First-principles data

Crystal; Symmetry; Theory; Result
GaPBr4Cl4; No. 115; r2SCAN+rVV10; mean atomic volume 29 Å³ per atom
strontium selenogallate (SrGa2Se4); No. 125; r2SCAN; "maximum phonon frequency ω_max at the Gamma point (no NAC) 291 cm⁻¹; position of the strongest IR band 217 cm⁻¹; relative contribution of the strongest band to the total infrared intensity 45 %; integrated molar absorption coefficient of the strongest IR line 637 km/mol per formula unit; total IR intensity per unit volume 7.40 km/mol per Å³"